Calculated properties

Q: What does r2SCAN give for Ge-site Mn (Mn_Ge) in GeSi3 (No. 115) (alloy with ordered site occupancies)?
A: The minimum Mn–Si interatomic distance in charge state +1 is 2.40 angstrom, the off-center displacement of Mn (charge state +1) is 0.08 angstrom, the minimum Mn–Si interatomic distance in charge state 0 is 2.39 angstrom, the off-center displacement of Mn (charge state 0) is 0.06 angstrom, the minimum Mn–Si interatomic distance in charge state -1 is 2.39 angstrom and the off-center displacement of Mn (charge state -1) is 0.02 angstrom.

Q: What does r2SCAN+rVV10 give for tetrakis(dimethylamido)hafnium adsorbed on a full inhibitor layer of 2,2,6,6-tetramethyl-3,5-heptanedione (enol) (bound by Hthd → C11H19O2* + ½ H2; 1.3 per nm²) on W(110) (clean surface) (1.48 nm² supercell)?
A: The shortest hafnium–hydrogen distance, from the molecule to an inhibitor is 2.81 angstrom, the elevation of the precursor's Hf above the highest non-hydrogen atom of the undisturbed layer is 1.7 angstrom and the sum of the Bader net atomic charges over the adsorbed molecule is -0.01 e.

Task: estimate the ωB97M-V/SMD//B3LYP-D4 with 12 explicit outer waters result for [Co(H2O)6]³⁺(aq) + CH2N5⁻(aq) ⇌ [Co(CH2N5)(H2O)5]²⁺(aq) + H2O (ligand, in any protonation state: 5-aminotetrazolate) (remark: this method missed its lab check; the method's mean absolute error on like measurements is 1.8 log units; a ligand is largely a radical, so the oxidation state is only formal).
Answer: log10 of the stability constant at 25 °C 10.9 and ΔrG° at 25 °C -62.5 kJ mol⁻¹

Q: What does PBE0-D3(BJ) give for gaseous Ti(NEt2)4?
A: The shortest Ti–N bond distance between the central atom and a ligand is 1.902 angstrom, the maximum centre–ligand Ti–N bond distance is 1.918 angstrom, the IAO atomic charge at the Ti centre is 1.32 e and the QTAIM charge on the central Ti is 2.12 e.

Task: estimate the PBEsol ΔSCF on r2SCAN+rVV10 geometries result for a surface O atom (bonded to H and 5 Mg; donating an H bond to Br; 0.1 Å above the adsorbate-free surface's top heavy atom) beside reacted HBr (split into Br (on Mg) and H (on O)) on bare MgO (100) substrate (adsorbed at a surface density of 0.71 × 10¹⁴ per cm²) (remark: its lab check passed, but had no case like this; other products may be lower).
Answer: EB(O 1s) (adsorbate-free surface E_vac = 0, calibrated to one experimental line) 536.01 eV and O 1s chemical shift referenced to the substrate's own O 1s line 1.97 eV

Task: estimate the rev-vdW-DF2//r2SCAN+rVV10 result for the reaction [C5H14NSi]* + MoO2Cl2 → Cl* + [C5H14NSi]MoO2Cl* at a full inhibitor layer of (dimethylamino)trimethylsilane (bound by SiMe3(NMe2) → SiC5H14N* + ½ H2; 1.8 per nm²) on Pt(111) (clean surface) (1.67 nm² supercell) (remark: not checked against measurements).
Answer: final-state energy with products adsorbed, relative to reactants at infinite separation -0.52 eV

Q: What does LDA give for wurtzite AlN with B on 8.33% of the cation sites (stress-free, one quasi-random Al44B4N48 cell, single domain) (remark: the same calculation in r2SCAN+rVV10 missed its lab check)?
A: The piezoelectric coefficient d33 is 5.5 pm/V, the piezoelectric coefficient d31 is -2.3 pm/V, the piezoelectric coefficient d15 is -2.6 pm/V and the piezoelectric strain coefficient d33,f of a laterally clamped film, along c is 4.10 pm/V.

Task: estimate the r2SCAN+rVV10 result for a free-standing (110) film of 8 cation layers cut from polar orthorhombic (Pca21) HfO2 (polar axis c, with 1 × (O added as a peroxide) on each face per 36 Å² cell) (remark: not checked against measurements).
Answer: effective coordination number in cation layer 7, counted from the surface with the higher vacuum level 7.0 and effective coordination number in cation layer 8, counted from the surface with the higher vacuum level 5.8